ZrTiSi (space group I4/mmm) (+2.4% biaxial strain in the (001) plane, other dimensions held) was studied in GGA-PBEsol (remark: without LO-TO splitting), where its highest-frequency Γ mode without LO–TO splitting equals 328 cm-1.
SnScAl2 (space group P4/mmm) was studied in SOGGA (remark: without LO-TO splitting), where its highest-frequency Γ mode without LO–TO splitting equals 297 cm-1.
Within HSE, V2Ti4C3 (space group P31m) (remark: without LO-TO splitting) is found to have a highest-frequency Γ mode without LO–TO splitting of 696 cm-1.
ZnAg2SiSTe3 (space group Cm) (on the lattice of Ag2CdSiSTe3) was studied in PET-OMAD-S (machine-learned potential) (remark: without LO-TO splitting), where its highest-frequency Γ mode without LO–TO splitting equals 410 cm-1.
InSnNi2 (space group P4/mmm) was studied in r²SCAN (remark: without LO-TO splitting), where its highest-frequency Γ mode without LO–TO splitting equals 194 cm-1.
Within HSE, Al4Nb2La (space group I4/mmm) (remark: without LO-TO splitting) is found to have a highest-frequency Γ mode without LO–TO splitting of 343 cm-1.
AlHfTi6 (space group P-6m2) (+1% biaxial strain in the (0001) plane) was studied in GGA-PBEsol (remark: without LO-TO splitting), where its highest-frequency Γ mode without LO–TO splitting equals 279 cm-1.
InNi9Sb2 (space group P-3m1) was studied in r²SCAN (remark: without LO-TO splitting), where its highest-frequency Γ mode without LO–TO splitting equals 265 cm-1.